Calculations on AlVS4 (#82) with PBEsol (remark: without LO-TO splitting) yield a highest Γ-point phonon frequency of 479 cm⁻¹.
Calculations on ordered Hf0.75Zr0.25O2 (#71) with PBE yield an a-axis length of 6.470 Å, a b-axis lattice constant of 6.883 Å, a c-axis length of 6.891 Å, a crystal density of 8.167 g/cm^3 and a mean nearest-neighbour distance of 2.096 Å.
Calculations on BaPt2S3 (#92) ((001) biaxial strain, ε_∥ = +1.6%, ε_⊥ = 0) with HSE06@PBE yield a calculated bandgap energy of 1.9 eV.
Calculations on ordered Ge0.125Si0.875 (#115) (biaxially strained by -2% in the (001) plane) with PBE0 yield a calculated lowest direct bandgap of 2.064 eV.
With LDA, we obtain for ordered InP0.5As0.5 (#115) an a-axis length of 4.190 Å, a c-axis length of 11.82 Å, a crystal density of 5.369 g/cm^3, a mean nearest-neighbour distance of 2.557 Å, a d_min(As–first shell) of 2.593 Å and a first-shell As bond distance (max.) of 2.593 Å.
Calculations on ordered Sn0.5Si0.5O2 (#109) with mBJ yield a hole effective mass (harmonic mean over directions) of 1.764 m0.
Calculations on A15 niobium-tin with PBE yield an electronic density of states near the Fermi level (within about 0.2 eV) of 1.449 states/eV per atom.
Calculations on a 2D form of ordered AlTe0.5Se0.5 with LDA (remark: doubtful) yield an ionization potential of 5.3 eV.
With PET-MAD-S 1.6 (machine-learned potential), we obtain for In3As2Sb (#119) a G_VRH of 23.38 GPa, a VRH-averaged elastic modulus E of 60.83 GPa, an elastic stiffness coefficient c11 of 86.85 GPa, an elastic stiffness coefficient c12 of 24.57 GPa, an elastic stiffness coefficient c13 of 41.10 GPa and an elastic stiffness coefficient c33 of 70.81 GPa.
With AM05, we obtain for a sheet of NbSeI2 an ionization potential of 5.0 eV.
With PBE, we obtain for HfGeO4 (hafnium germanate) (#119) (lattice parameters set to HfTiO4 values) an elastic stiffness coefficient c33 of 229.2 GPa, an elastic stiffness coefficient c44 of 50.56 GPa, a ν (Hill average) of 0.326, a longitudinal sound velocity v_l (polycrystalline) of 5.841 km s⁻¹, a polycrystalline shear wave velocity of 2.969 km s⁻¹ and a Θ_D (elastic) of 422.0 K.
With PBE, we obtain for Sr3Hf3Al2C2 (#115) (lattice parameters set to Ba3Hf3Al2C2 values) an electronic density of states near the Fermi level (within about 0.2 eV) of 0.481 states/eV per atom.
Calculations on a 2D form of Ga2NCl with PBEsol+D3(BJ) yield a calculated bandgap energy of 2.3 eV.
With PBE, we obtain for SrTiO3 (P63/mmc) (+3.6% biaxial strain in the (0001) plane, other dimensions held) a hole effective mass (harmonic mean over directions) of 1.623 m0, an E_strained − E_unstrained of 31.27 meV atom⁻¹ and an average in-plane stress (σ_xx + σ_yy)/2 (tensile > 0) of 10.51 GPa.
Calculations on ordered Zr0.25Ti0.75NCl (#35) with vdW-DF-cx yield a hole effective mass (harmonic mean over directions) of 0.366 m0.
Calculations on CdZn2S3 (#44) with PET-OMat-S+D3(BJ) (machine-learned potential) yield a volume per atom of 21 Å3/atom.
With PBE, we obtain for CoPtSSe (P-6m2) (remark: not the ground state; doubtful) a net magnetization of 0.3 μ_B/atom.
With LDA, we obtain for 3R-boron nitride a G_VRH of 98.79 GPa, a VRH-averaged elastic modulus E of 241.1 GPa, an elastic stiffness coefficient c11 of 925.3 GPa, an elastic stiffness coefficient c12 of 220.0 GPa and an elastic stiffness coefficient c13 of 0.83 GPa. Experiment gives BN (cubic, F-43m) a shear modulus of 405 GPa (polycrystal, 298 K, binderless sintered, grain size 2-12 um). Experiment gives BN (hexagonal, P63/mmc) a Young's modulus of 85.5 GPa (ceramic, 298 K, hot-pressed, parallel to pressing direction).
With PBE, we obtain for MnFe3Ni12 (P4/mmm) (+1.6% biaxial strain in the (001) plane) a net magnetization of 1.2 μ_B/atom.
Calculations on CdMnS2 (Cm) (-0.8% uniaxial strain along [010]) with PET-OMat-S (machine-learned potential) yield a volume per atom of 24 Å3/atom.
With PBE+U, we obtain for GdMn4P12 (#204) a largest local magnetic moment (spin contribution) of 6.950 μB.
With r2SCAN, we obtain for InCuO (#15) (under 2.5 GPa) (remark: doubtful: the average over energy may be far from the value at the Fermi level itself, and can even change the other way) an electronic density of states near the Fermi level (within about 0.4 eV) of 0.179 states/eV per atom.
Calculations on In2PSb (R3m) (at 4 GPa) with PBE yield a volume change of -7.195 %.
Calculations on CdPbAsCl (#156) (under 3 GPa) with rev-vdW-DF2 yield an electronic density of states near the Fermi level (within about 0.2 eV) of 0.201 states/eV per atom.